DFT results

monoclinic TaZr2HfN4 (P2/m, no. 10)
functional: DFT (LDA)
density of electronic states g(E) within roughly 0.2 eV on either side of the Fermi level: 0.353 states/eV per atom

monoclinic SnZnCu2Se3Te (Cm, no. 8), (001) in-plane biaxial strain of +1.2%
functional: PET-MAD-S 1.6 (machine-learned potential)
remark: without LO-TO splitting
highest phonon wavenumber at q = 0 (without LO–TO splitting): 207 cm-1

tetragonal LuSi2TaO8 (I-4, no. 82)
functional: HSE06+BSE
remark: doubtful
binding energy of the lowest Q = 0 exciton: 0.945 eV
energy of the lowest optically active exciton: 4.222 eV
n at 589 nm including e–h interaction: 2.145

hexagonal NbSe2 (P6_3/mmc, no. 194), in the CuSe2 lattice
functional: DFT-PBEsol
product of resistivity and electron mean free path along the c direction: 10.89 10⁻¹⁶ Ω m²

orthorhombic Pt2Ir2Sr4C3N (Fmmm, no. 69)
functional: DFT-HSE06
calculated VBM–CBM gap: 0.00 eV

cubic NbGaBa2O6 (Fm-3m, no. 225), (111) in-plane biaxial strain of -3%
functional: r2SCAN+D3(BJ)-ATM
volume per atom: 12.5 Å³ per atom

monoclinic GaMoOCl4 (C2, no. 5)
functional: r2SCAN+rVV10
volume per atom: 22.7 Å³ per atom

tetragonal AlTi2Si (P4/mmm, no. 123)
functional: HSE12
calculated VBM–CBM gap: 0.00 eV

monoclinic Mg6SSe2Te3 (Pm, no. 6), (100) in-plane biaxial strain of -1.2%
functional: MN15-L
calculated minimum direct energy gap: 2.431 eV

tetragonal CaSiAs2 (I-42d, no. 122)
functional: DFT-PBEsol
lowest optical-branch frequency at the BZ center (negative for an imaginary mode): 57.96 cm-1

PBiO5 (C2/c)
functional: vdW-DF
remark: doubtful
electron effective mass m*: 2.19 mₑ

orthorhombic GeTiO4 (Cmmm, no. 65)
functional: DFT-PBEsol
volume per atom: 9.9 Å³ per atom

trigonal Zn3Mg3S5Se (P3m1, no. 156)
functional: DFT-HSE06
calculated minimum direct energy gap: 3.041 eV

tetragonal YSc6N7 (I4/mmm, no. 139)
functional: DFT-PBEsol
ΔEf: -2.00 eV/atom

tetragonal AlCu2Mo (P4/mmm, no. 123)
functional: LAK
volume per atom: 13.8 Å³ per atom

orthorhombic Mo2GeSi3 (Amm2, no. 38)
functional: DFT-PBEsol
calculated VBM–CBM gap: 0.00 eV